DFT results

## In2Ba2O5 (Ima2)
phonons at Γ and the response to a field (r²SCAN) results
static dielectric constant used in AMSET: 14.3
ħω_po: 50 meV

## CdAlSbTe (R3m), temperature: 600, carriers: electrons, doping: 19
phonons at Γ and the response to a field (r²SCAN+rVV10) results
static dielectric constant used in AMSET: 11.2
ħω_po: 23 meV

## Ga2InSb3 (Cc)
phonons at Γ and the response to a field (r²SCAN+rVV10) results
static dielectric constant used in AMSET: 17.1
ħω_po: 25 meV

## NaCd4P3 (R-3m)
phonons at Γ and the response to a field (r²SCAN+rVV10) results
static dielectric constant used in AMSET: 33.7
ħω_po: 20 meV

## Sc2Se2S (Fddd), temperature: 600, bands: hse06, carriers: electrons, doping: 19
phonons at Γ and the response to a field (r²SCAN) results
static dielectric constant used in AMSET: 20.9
ħω_po: 38 meV

## BiAl2As (I-42d)
phonons at Γ and the response to a field (r²SCAN+rVV10) results
static dielectric constant used in AMSET: 13.0
ħω_po: 39 meV

## Cu2BeSnS4 (I-4), temperature: 600, bands: hse06, carriers: holes, doping: 19
phonons at Γ and the response to a field (r²SCAN) results
static dielectric constant used in AMSET: 10.8
ħω_po: 39 meV

## ordered CdSiAs0.5P1.5 (C2)
phonons at Γ and the response to a field (r²SCAN) results
static dielectric constant used in AMSET: 12.5
ħω_po: 34 meV